Calculated properties

crystal; space group; method; resistivity times mean free path, ρλ (along c) [10⁻¹⁶ Ω m²]
ordered Mg0.25Cd0.75; I4/mmm; LDA; 7.513
ScAu5; P4/mmm; PBEsol; 14.71
La3InO; P4/mmm; r2SCAN; 22.19
SrAgZn2Si2; P-3m1; PBEsol; 13.42